Computed values

Formula & Case & Theory & Remark & Carbon 1s electron binding energy below the Fermi level after calibration against a single experimental peak [eV] \\
\hline
Mo(110), with half a layer of O in threefold hollows (2×1) & C atom (in C6H15O3Si; bonded to 3 H and C; one of 3 alike) of reacted Si(OEt)4 (split into C6H15O3Si (on Mo and O) and C2H5O (on Mo)), coverage 0.89 per nm² & RPBE ΔSCF on r2SCAN+rVV10 geometries & its lab check passed, but had no case like this; other products may be lower; the hole is probably overscreened in this small cell; a charge-transfer final state, so the main line may lie higher & 285.73 \\